Calculated properties

- divanadium nitride [P-31m], interstitial O atom (O_{i}), H2O/H2 atmosphere at 1 bar per gas, in the absence of compound formation: r2SCAN (remark: not checked against measurements; beyond the dilute limit, so only a formal value) log10 of the solubility in O atoms per host atom (100 °C) -1.8
- WN [Pm-3m], interstitial O, O takes a site of N and pushes that atom out, under 1 bar each of H2O and H2, if no compound forms: r2SCAN+rVV10 on rescaled r2SCAN geometries (remark: not checked against measurements; the lowest interstitial has a host atom off its site, which may take a high barrier to reach; in the undisturbed crystal it would dissolve less, bind to vacancies much more strongly and perhaps move faster) log10 of the solubility in O atoms per host atom (100 °C) -2.3, log10 of the solubility in O atoms per host atom (400 °C) -2.1
- platinum dialuminide [Fm-3m], interstitial O atom (O_{i}), H2O/H2 atmosphere at 1 bar per gas, in the absence of compound formation: RPBE on rescaled r2SCAN geometries (remark: not checked against measurements; the lowest interstitial has a host atom off its site, which may take a high barrier to reach; in the undisturbed crystal it would dissolve less, bind to vacancies more strongly and perhaps move faster) log10 of the solubility in O atoms per host atom (100 °C) -6.8, log10 of the solubility in O atoms per host atom (400 °C) -4.0, log10 of the solubility in O atoms per host atom (800 °C) -2.6